Computed values

[DFT-r2SCAN] CrB-type ThPt: energy of formation = -1.31 eV/atom
[r2SCAN+U] trigonal BaInMoF6 (space group No. 147): hole mass (in the ab plane) = 3.4 m_e, hole mass (along c) = 4.5 m_e
[DFT-r2SCAN] LaIrAl4 (space group Pmma): unscreened plasma energy of free electrons = 2.29 eV, least unscreened plasma energy over polarisations = 2.21 eV, lowest plasmon = 14.76 eV, sunlight absorbed by an opaque piece = 44 %, daylight through a 10 nm film = 17 %, width of hyperbolic range = 0.00 eV
[r2SCAN+rVV10] Rb2NpPu2S6 (space group C2/m): hole mass (along b) = 33 m_e, hole mass (along a) = 35 m_e
[r2SCAN+rVV10] monoclinic Na2Pu2TiSe6 (space group No. 12): volume = 26.2 Å³/atom
[DFT-r2SCAN] orthorhombic Sc5Fe2In4 (space group No. 55): energy of formation = -0.36 eV/atom
[DFT-r2SCAN] rhombohedral BaPd2Si (space group No. 166): volume = 22.6 Å³/atom
[r2SCAN+rVV10] triclinic C18H20Ag2N4O6S2 (space group No. 2): mean electron mass = 15.00 m_e
[r2SCAN+rVV10 shifted to the HSE06 gap] orthorhombic InTa4Te6Se2 (space group No. 44): refractive index at 589 nm (along a) = 3.48, refractive index at 589 nm (along b) = 3.09, refractive index at 589 nm (along c) = 3.63
[DFT-r2SCAN] tetragonal CaAg2TiS4 (space group No. 121): mean Bader basin volume (Ag) = 22.6 Å³, mean Bader basin volume (Ca) = 15.6 Å³, mean Bader basin volume (Ti) = 10.4 Å³, mean Bader basin volume (S) = 30.7 Å³
[r2SCAN+rVV10 shifted to the HSE06 gap] trigonal Y4Bi2S9 (space group No. 165): refractive index at 589 nm (across c) = 2.96, refractive index at 589 nm (along c) = 2.91
[DFT-HSE06] orthorhombic Co2MnO6 (space group No. 64): theoretical least direct gap = 2.46 eV
[r2SCAN+rVV10] monoclinic Rb3TlTh2Se6 (space group No. 12): mean Bader basin volume (Rb) = 29.3 Å³, mean Bader basin volume (Tl) = 32.3 Å³, mean Bader basin volume (Th) = 22.8 Å³, mean Bader basin volume (Se) = 39.8 Å³
[r2SCAN+U] Sr2Mo2O5N (space group Pmmm): electrons per atom (filled shells, Mo 4d) = 3.8, band centre from the Fermi level (filled shells, Mo 4d) = -4.83 eV, electrons per atom (filled shells, O 2p) = 5.0, band centre from the Fermi level (filled shells, O 2p) = -4.84 eV, electrons per atom (filled shells, N 2p) = 4.2, band centre from the Fermi level (filled shells, N 2p) = -3.20 eV
[DFT-r2SCAN] hexagonal BaCaSi (space group No. 189): field gradient Vzz (Ba) = 13.8 ×10²¹ V/m², field gradient's asymmetry (Ba) = 0.11, quadrupole coupling size (Ba) = 78.5 MHz, highest NQR line (Ba) = 39.3 MHz, field gradient Vzz (Ca) = 1.66 ×10²¹ V/m², field gradient's asymmetry (Ca) = 0.12
[DFT-r2SCAN] monoclinic NbSeCl3 (space group No. 13): r2SCAN gap without the coupling = 1.03 eV
[DFT-r2SCAN] Fr2TlEuF6 (space group Fm-3m): theoretical band gap = 0.61 eV
[DFT-HSE06] K2CdNp3O12 (space group C2/m): theoretical least direct gap = 2.91 eV
[DFT-HSE06] RbKNbBr6 (space group P-31c): theoretical least direct gap = 1.52 eV
[r2SCAN+rVV10] orthorhombic CeEuAgTe2Se (space group No. 63): electron mass (along a) = 1.3 m_e, electron mass (along b) = 1.3 m_e, electron mass (along c) = 2.0 m_e
[DFT-r2SCAN] cubic HfCoCuIn (space group No. 216): sizes of spin moments (with spin-orbit coupling, Co) = 1.52 μB
[DFT-r2SCAN] hexagonal La3Mg2Pd3 (space group No. 193): energy of formation = -0.66 eV/atom
[r2SCAN+U] RbU(SO4)2 (space group P63/mmc): energy of formation = -2.22 eV/atom
[DFT-r2SCAN] hexagonal ThNi2Al3 (space group No. 191): electrons per atom (filled shells, Al 3p) = 2.3, band centre from the Fermi level (filled shells, Al 3p) = -3.29 eV